- tetragonal BFeY (P4/nmm), (001) biaxial strain, ε = +2%: r²SCAN+rVV10 (remark: doubtful: it relaxed to a cell whose proportions differ from the given one's by over 8%) net magnetic moment μ 0.5 μ_B/atom
- tetragonal OSn, strained +2.4% in shear between [001] and [110]: rVV10 strain energy per atom 0.793 meV per atom, shear stress σs 0.571 GPa
- MgZn5S6 (C222), -1% uniaxial strain along [001]: evGW0@PBEsol calculated Eg 3.7 eV
- TaCr2 (Fd-3m): PET-OMat-S (machine-learned potential) bulk modulus B 239 GPa